DFT results

the Sc₆GeTe₅ (010) surface (C2/m, #12) (18.3 Å thick film) was studied in DFT (r2SCAN), where its E_surf equals 0.64 J/m².

Within PET-OMat-S (machine-learned potential), Ta3VCr2Co2 (I4mm) is found to have an average volume per atom of 14.0 Å^3/atom.

Within HLE17, the (110) facet of Nb₃V intermetallic (Fm3̄m, #225) (6.8 Å thick film) is found to have a near-Fermi-level density of states (DOS, window half-width ≈ 0.2 eV) of 1.593 states/eV per atom.

A sheet of ScSe2 (P-1) (3 layers) was studied in HISS+SOC, where its conduction band minimum below the vacuum level equals 4.38 eV.

Within PET-OMat-S (machine-learned potential), the (100) facet of Cs₂NiCl₅ (cesium nickel chloride) (I4mm, #107) (14.4 Å thick film) is found to have an E_surf of 0.10 J/m².

The V_In⁰ defect (next to 3 N) in In₃Al₃N₂As₄ (P3m1, #156) (36-atom supercell) was studied in HSEsol, where its near-Fermi-level density of states (DOS, window half-width ≈ 0.4 eV) equals 0.271 states/eV per atom.

Within DFT (r2SCAN), CaCu₃Ir₄O₁₂ (calcium copper iridium oxide) (Im3̄, #204) is found to have a near-Fermi-level density of states (DOS, window half-width ≈ 0.4 eV) of 0.650 states/eV per atom.

Mo substituting for Zr (site 1 of 3) in Zr5NbC5 (C2/m) (1 in 15) was studied in DFT (r2SCAN), where its ΔE_sub equals 1.67 eV.

The (001) facet of KAu₃Sn₃ intermetallic (Pmmn, #59) (9.3 Å thick film) was studied in DFT (r2SCAN), where its E_surf equals 0.51 J/m².

The Al_Ga defect (next to 3 Pd, 2 Pt and 6 Ti) in Ti₂PtPdGa₂ intermetallic (P6̄m2, #187) (on 1 of 12 sublattice sites) was studied in DFT (r2SCAN), where its near-Fermi-level density of states (DOS, window half-width ≈ 0.4 eV) equals 0.638 states/eV per atom.

the LaRuSbO₆ (112̄0) surface (P312, #149) (5.3 Å thick film) was studied in DFT-PBEsol (remark: doubtful), where its vacuum work function equals 5.34 eV.

Within DFT (r2SCAN), Ni₃PdAu₂Zn₂ intermetallic (Fmmm, #69) is found to have a bulk modulus B0 of 172 GPa.

Within N12-SX, the Co_Zn defect in stannite Cu₂ZnGeTe₄ (on 1 of 4 sublattice sites) is found to have a total spin magnetic moment of the cell of 3 μB and a largest atomic spin magnetic moment of 2.167 μB.

Within BLYP, Ni₂Sn₃ intermetallic (R3̄c, #167) is found to have a near-Fermi-level density of states (DOS, window half-width ≈ 0.2 eV) of 0.474 states/eV per atom.

Within hybrid DFT (HSE06), Ti₆CoGa₂ intermetallic (P6̄2m, #189) is found to have a near-Fermi-level density of states (DOS, window half-width ≈ 0.4 eV) of 0.812 states/eV per atom.

The Nb_W defect in LuWO₄ (lutetium tungsten oxide) (P2/c, #13) (on 1 of 4 sublattice sites) was studied in hybrid DFT (HSE06), where its near-Fermi-level density of states (DOS, window half-width ≈ 0.4 eV) equals 0.177 states/eV per atom.

Pd₃Ni₇ intermetallic (C2/m, #12) was studied in DFT (r2SCAN), where its average volume per atom equals 12.0 Å^3/atom.

The V_Ti⁰ defect (next to 8 Ti and 6 W) in TiW intermetallic (Pmmn, #59) (32-atom supercell) was studied in hybrid DFT (HSE06), where its near-Fermi-level density of states (DOS, window half-width ≈ 0.4 eV) equals 0.783 states/eV per atom.

A neutral Pb vacancy in PbCd3SeTe3 (Pmm2) (32-atom cell) was studied in hybrid DFT (HSE06), where its average outward relaxation of the first-neighbor shell around the defect equals -0.535 Å and its max. displacement of host atoms equals 1.147 Å.

Within DFT (r2SCAN), Cl substituting for F (site 3 of 3) in CaVF5 (C2/c) (1 in 20) is found to have a total spin magnetic moment of the cell of 8 μB and a largest atomic spin magnetic moment of 1.628 μB.

A neutral Ta vacancy in BaCaTa2O6 (P4/mmm) (40-atom cell, from the pure elements) was studied in GAM (remark: doubtful: it includes the strain energy of another functional's geometry), where its ΔEf equals -2.62 eV.

Within PET-MAD-S 1.6 (machine-learned potential), the V_Zr⁰ defect (site 1 of 4) in Zr₄NbCN₄ (Cm, #8) (30 atoms per supercell, pure elements as reference) is found to have a ΔEf of 2.80 eV.

Within hybrid DFT (HSE06), the Ge_Al defect (5-fold site) in CaZn₂Al₂ intermetallic (Cmme, #67) (on 1 of 12 sublattice sites) is found to have a near-Fermi-level density of states (DOS, window half-width ≈ 0.4 eV) of 0.282 states/eV per atom.

The (11-20) surface of Co4NiCu (P3m1) (4.9 Å film) was studied in SOGGA (remark: doubtful: it includes the strain energy of another functional's geometry), where its E_surf equals 2.90 J/m².